We ran r²SCAN+rVV10 on r²SCAN geometries on cleavage through a sheet of Ca on Al sites in the (111) plane of Al in Fm-3m (3.63 Ca per nm² or 1 per 4 primitive cells of the plane, neutral cell, cut between atomic planes 2.30 Å apart) (remark: not checked against measurements) and found that its relaxed work of separation W_sep (both surfaces combined) is 1.467 J/m^2.
We ran PBEsol on rescaled r²SCAN geometries on cleavage along a (111) plane doped with Al at Cu sites in Cu in Fm3̄m (Al areal density 4.52 nm⁻², i.e. 1 per 4 in-plane primitive cells, uncharged cell, interlayer spacing 2.06 Å at the cut) (remark: not checked against measurements) and found that its relaxed work of separation W_sep (both surfaces combined) is 3.11 J/m^2.
When cleavage along a (0001) plane doped with Sb at Co sites in Co in P6₃/mmc (Sb areal density 4.78 nm⁻², i.e. 1 per 4 in-plane primitive cells, uncharged cell, interlayer spacing 1.98 Å at the cut) is calculated with r²SCAN on rescaled PBEsol geometries (remark: not checked against measurements), the relaxed work of separation W_sep (both surfaces combined) is 2.43 J/m^2.